Simulation summary

| Formula | Space group | Case | Functional | Remark | Electron band mass [m_0] |
|---|---|---|---|---|---|
| Br2 I2 Ti1 | Cmmm, #65 | [001]–[100] shear strain: +5.4% | HSE06+D3 | doubtful | 0.68 |
| rubidium tantalum niobium oxide (Rb2TaNbO6) | Imm2, #44 | [010]–[100] shear strain: +1.12% | WC | - | 0.56 |
| Cd1 Pb6 S1 Te6 | R3m, #160 | - | r2SCAN | - | 0.18 |
| Cd3 Mg3 S4 Se2 | P3m1, #156 | keeping the Mg3Zn3S4Se2 lattice | PBEsol | - | 0.19 |